Crystal	Space group	Case	Method	Remark	Result
transition state of the gas-phase ligand exchange Pt(MeCp)(CH3)3 + AlH3 → PtH(MeCp)(CH3)2 + AlH2(CH3)	-	singlet path, step 1 of 2	ωB97X-D3(BJ)	-	magnitude of the imaginary frequency 330 cm-1; Pt-Al distance (additional bond between the two reactants) 2.81 Å; Pt-Al Mayer bond order (additional bond between the two reactants) 0.21; total Hirshfeld charge on the first reactant's atoms 0.24 e
gas-phase reaction Al(C2H5)2I → Al(C2H5)(CH2)I + CH3	-	-	RPBE//PBE0-D3(BJ)	not checked against measurements	reaction enthalpy at 298 K 310.4 kJ/mol
interstitial O in a stack of monoclinic HfO2(010) between TiN(001) electrodes with 3.7 more O per nm²	-	2.3 Å inside the electrode from interface 1, 9.4×10¹³ per cm²	LAK	one site in one model; the defect moves or rebonds away from this site	Bader charge of the O atom -1.41 e
molybdenum disilicide	I4/mmm	free-standing 1.81 nm thick (110) film, 8 atomic layers, 300 K, current along [1-10]	PBEsol on rescaled r2SCAN geometries	not checked against measurements	ballistic conductance per width 7.65 G₀/nm; ballistic conductance per cross-sectional area 0.328 ×10¹⁵ S/m²; ratio to the bulk's ballistic conductance per area 2.70; ratio to the bulk's conductivity (at the same constant relaxation time) 1.62
AlCl3 adsorbed on β-Si3N4(0001) with 6.0 OH and 6.0 NH per nm²	-	coverage 0.67 per nm², intact	CCSD(T)-corrected RPA+rSE//r2SCAN+rVV10	not checked against measurements; counts from the monomer, though the vapour can be largely dimers; the surface is metastable, as it has a lower form; a bond of the surface opens	adsorption energy (negative if bound) -2.06 eV
orthorhombic Pca2_1 Hf$_{0.5}$Zr$_{0.5}$O$_{2}$ with Y and Ga on 6.25% and 6.25% of the cation sites and compensating V_O on 3.12% of the O sites	-	stress-free, one quasi-random Hf14Zr14Y2Ga2O62 cell, lowest unconstrained path found for polarization reversal in 32 formula units	r2SCAN+rVV10	not checked against measurements	switching barrier 44.4 meV per formula unit
a 2-atom W cluster on Si(100)-(2×1), with one OH and one H on each dimer, and every OH on the same side of the row	-	lowest form found, including any reaction with the surface	rev-vdW-DF2	the same calculation in r2SCAN+rVV10 missed its lab check; an atom lies within the surface; it reacts with the surface, and a lower structure may well be missing	binding energy per atom against isolated adatoms (positive if bound) 0.56 eV; energy per atom relative to the bulk metal 3.25 eV; binding energy per atom against free atoms (positive if bound) 5.48 eV
Br$_{2}$ adsorbed on a bare NiSi(010) slab, Pnma convention with the shortest lattice constant along b	-	coverage 0.89 per nm², reacted: split into 2 × Br (on Si), 1 Br-Br bond opened	r2SCAN+rVV10	the thin slab distorts; the surface is metastable, as it has a lower form	net Bader charge on the adsorbate's original atoms -1.37 e; work function change on adsorption 0.27 eV
bare W(110) slab	-	H2 adsorbed on a full inhibitor layer of benzaldehyde (bound by benzaldehyde → C7H5O* + ½ H2; 2.0 per nm²), 1.48 nm² cell, gas at 10 Pa	transition-state theory on r2SCAN+rVV10	this method missed its lab check on layers' densities and losses	log10 of the equilibrium fractional coverage by the intact molecule, ignoring reactions (250 °C) -7.4
alumina	R$\bar{3}$c	corundum-type structure, in compression along [10-10], other stresses relaxed	DFT-r2SCAN	-	transverse strain (along [-12-10], at 0.8% compressive strain) 0.2 %; transverse strain (along [-12-10], at 2% compressive strain) 0.6 %; transverse strain (along [-12-10], at 4% compressive strain) 1.2 %; transverse strain (along [-12-10], at 6% compressive strain) 1.7 %; transverse strain (along [-12-10], at 8% compressive strain) 2.2 %; transverse strain (along [-12-10], at 10% compressive strain) 2.7 %
a Wulff-shaped particle of brookite (Pbca) TiO2	-	with water at a chemical potential of -1.5 eV from a free molecule's energy at 0 K, from bulk and surface energies alone	r2SCAN on r2SCAN+rVV10 geometries	the same calculation in r2SCAN+rVV10 missed its lab check; probably wrong, as the bulk phases come out in the wrong order	equivalent sphere diameter above which it is more stable than the rutile (P42/mnm) phase (at that phase's density) 5.2 nm
reaction step Ta(NH$_{2}$)I$_{3}$(ad) → Ta(HI)(NH)I$_{2}$(ad) over ε-TaN(10$\bar{1}$1) with nitrogen termination	-	-	r2SCAN+rVV10//rev-vdW-DF2	this method puts whole depositions too far uphill	reaction energy (each species adsorbed separately) 1.70 eV
Ru(CO)⁺ formation from gas-phase RuF(CO) (e⁻ + RuF(CO) → Ru(CO)⁺ + F + 2e⁻)	-	-	r2SCAN-D4//ωB97X-D3(BJ)	not checked against measurements	thermochemical threshold energy at 0 K 12.22 eV
hydroxylated α-cristobalite SiO$_{2}$(101) (single silanols, 4.9 OH/nm²)	-	C atom (in C4H11NSi; bonded to 3 H and Si) of the adsorbed product of the step O-SiMe2(NMe2)* + H → O-SiMe(NMe2)(CH2)* + H2 (earlier: SiMe2(NMe2)2 binds at O-H and loses NMe2 as HNMe2), coverage 0.61 per nm²	HSE06 ΔSCF on r2SCAN+rVV10 geometries	its lab check passed, but had no case like this; the product may have lower forms	core-level C 1s binding energy (from the vacuum level of the adsorbate-free surface, calibrated to one measured line) 290.00 eV
gaseous SbO2F⁺	-	doublet, cation of: fluorodioxoantimony	ωB97X-D3(BJ)	-	shortest Sb-O distance (center to ligand) 1.763 Å; longest Sb-O distance (center to ligand) 1.913 Å; Sb-F distance 1.832 Å; smallest F-Sb-O angle 98 degrees; largest F-Sb-O angle 127 degrees; O-Sb-O angle 136 degrees
Ne–P pair (neutral atoms, isolated)	-	lowest electronic state found, relative to the separate atoms	scalar-relativistic Hartree-Fock	not checked against measurements	interaction energy (1.4 Å apart) 7.674 eV; interaction energy (1.5 Å apart) 6.004 eV; interaction energy (1.6 Å apart) 4.898 eV; interaction energy (1.8 Å apart) 3.337 eV; interaction energy (2 Å apart) 1.925 eV; interaction energy (2.2 Å apart) 1.078 eV